DFT results

formula, case, method, remark, result
(101) surface of α-cristobalite SiO2 with 4.9 chlorine atoms per square nanometer, "etch step (*O)3SiCl + HF(g) → (*O)3SiF + HCl(g) (HF replacing Cl), 1.63 nm² slab model", rev-vdW-DF2//r²SCAN+rVV10, not checked against measurements, energy change on adsorption of the intact reactant (negative if bound) -0.21 eV; ΔE (separated reactants → separated products) -0.47 eV; ΔE_rxn from isolated reactants to adsorbed products (before desorption) -0.66 eV; desorption energy of the gas-phase product 0.18 eV
H-terminated Si(001)-(2×1) under −3.0% in-plane strain, "reaction SiCl2(g) + H* → SiHCl2* (insertion in a surface bond) at a surface Si atom, lateral cell area of 2.22 nm²", rev-vdW-DF2//r²SCAN+rVV10, not checked against measurements, "energy of adsorption before reaction, with negative values for bound states -0.46 eV; reaction energy with the separated reactants as the zero of energy, to the product -1.70 eV"
bare β-Si3N4(0001), "reaction MeOH → OMe* + H* (dissociative adsorption), lateral cell size 1.50 nm²", r²SCAN+rVV10, not checked against measurements, "energy change on reactant adsorption (adsorbed minus separated) -1.74 eV; E_rxn of the product vs. separated reactants -3.51 eV; reaction energy (from the separated reactants to the product, at the best site found) -4.01 eV"
"H-precovered 4H-SiC(000-1) surface with bilayer steps, bare only where the reaction needs open sites", "reaction NH3(g) → NH2* + H* (dissociative adsorption) at two neighbouring atoms of a step's edge (bare Si and bare Si), lateral cell area of 2.62 nm²", r²SCAN+rVV10, not checked against measurements; a structure isn't fully relaxed; its electronic state is in doubt, "energy of adsorption before reaction, with negative values for bound states -1.16 eV; reaction energy with the separated reactants as the zero of energy, to the product -3.50 eV"
Si(001)-(2×1)-Cl surface, "reaction H(g) + Cl* → HCl(g) (abstraction by a radical) at a surface Ge atom next to Ge, lateral cell area of 2.36 nm²", HSE06-D3(BJ)//r²SCAN+rVV10 with a CCSD(T) cluster correction, not checked against measurements, "energy of adsorption before reaction, with negative values for bound states -0.02 eV; ΔE_rxn from the separated reactants to the separated products -0.91 eV; energy of reaction from isolated reactants to adsorbed products, before any product desorbs -1.17 eV; desorption energy of the gaseous product 0.26 eV"
Si(001)-2×1 with H background coverage around the reaction site and one As surface atom at the nearest like site not bonded to that site, "reaction Ge2H6(g) → GeH3* + GeH3* (dissociative adsorption) at the two atoms of one dimer (bare Si and bare Si), no hydrogen adsorbed on arsenic, 2.36 nm^2 supercell", HSE06-D3(BJ)//r²SCAN+rVV10, not checked against measurements, "energy of adsorption before reaction, with negative values for bound states -0.74 eV; reaction energy with the separated reactants as the zero of energy, to the product -2.90 eV"